Simulation summary

r2SCAN gives a neutral Si vacancy (site 3 of 5) in SnSi5 (Cmc21) (36-atom cell) (remark: doubtful: a label or description may not fit the structure that was computed) an avg. 1NN radial relaxation around the defect (+ outward, − inward) of -0.583 angstrom and a max. displacement of host atoms of 2.103 angstrom. r2SCAN gives Ge<sub>Cu</sub> in wurtzite-stannite Cu<sub>2</sub>CdSiS<sub>4</sub> (1 in 8) a ΔE<sub>sub</sub> of 2.84 eV.